Computed values

niobium nickel telluride (NbNi₂Te₃) (space group P2₁/m, #11) was studied in r2SCAN+rVV10, where its mass density equals 7.20 g/cc, its energy relative to the most stable decomposition products equals -23 meV atom⁻¹, its atomisation energy per atom equals 4.44 eV per atom and its density of states at the Fermi level equals 0.42 per eV per atom.
Within r2SCAN+rVV10, the Ti-Bi compound Ti₂Bi (space group I4/mmm, #139) (spin polarization neglected) is found to have a mass density of 8.38 g/cc, an atomisation energy per atom of 4.34 eV per atom and a density of states at the Fermi level of 1.03 per eV per atom.
magnesium cadmium oxide (Mg₂CdO₃) (space group I4/mmm, #139) was studied in r2SCAN+rVV10, where its mass density equals 5.37 g/cc, its energy relative to the most stable decomposition products equals 122 meV atom⁻¹ and its atomisation energy per atom equals 4.58 eV per atom.
ordered In₁.₅Ga₀.₅O₃ (space group Ia-3, #206) was studied in r2SCAN, where its mass density equals 6.91 g/cc, its energy relative to the most stable decomposition products equals 39 meV atom⁻¹ and its atomisation energy per atom equals 4.58 eV per atom.
Within r2SCAN, the Th-Fe-Al compound ThFe₄Al₈ (space group I4/mmm, #139) is found to have a mass density of 5.71 g/cc, an energy relative to the most stable decomposition products of -36 meV atom⁻¹, an atomisation energy per atom of 4.46 eV per atom and a density of states at the Fermi level of 0.49 per eV per atom.
Within PBEsol, the Sr-Hg compound Sr₃Hg₂ (space group P4/mbm, #127) is found to have a mass density of 6.32 g/cc and a density of states at the Fermi level of 0.82 per eV per atom.
orthorhombic Ti₃Sn was studied in r2SCAN, where its mass density equals 6.03 g/cc, its energy relative to the most stable decomposition products equals 5 meV atom⁻¹, its atomisation energy per atom equals 4.67 eV per atom and its density of states at the Fermi level equals 0.71 per eV per atom. In experiments on Ti3Sn (P63/mmc), the density is 6 g/cm³.
Within r2SCAN+rVV10, potassium tin selenide (K₄SnSe₄) (space group Pnma, #62) is found to have a mass density of 3.21 g/cc, an energy relative to the most stable decomposition products of -34 meV atom⁻¹ and an atomisation energy per atom of 3.20 eV per atom. In experiments on K4SnSe4 (orthorhombic), the density is 3.13 g/cm³ (single crystal, calculated from X-ray cell).
Within r2SCAN+rVV10, Er5Al (space group P-62m) is found to have a mass density of 8.84 g/cc and a density of states at the Fermi level of 1.26 per eV per atom.
Ca2SiO4 (space group Imma) was studied in r2SCAN, where its mass density equals 3.28 g/cc, its energy relative to the most stable decomposition products equals 138 meV atom⁻¹ and its atomisation energy per atom equals 6.07 eV per atom. Experiment gives Ca2SiO4 (larnite (β), P21/c) a density of 3.28 g/cm³ (measured specific gravity).
titanium vanadium germanide (Ti₂VGe₂) (space group P4/mbm, #127) was studied in r2SCAN, where its mass density equals 6.29 g/cc, its energy relative to the most stable decomposition products equals 71 meV atom⁻¹, its atomisation energy per atom equals 4.97 eV per atom and its density of states at the Fermi level equals 0.51 per eV per atom.
Within r2SCAN, rubidium barium iridium oxide (RbBa₂IrO₆) (space group P2₁/c, #14) is found to have a mass density of 6.28 g/cc, an energy relative to the most stable decomposition products of 52 meV atom⁻¹, an atomisation energy per atom of 4.74 eV per atom and a density of states at the Fermi level of 0.35 per eV per atom.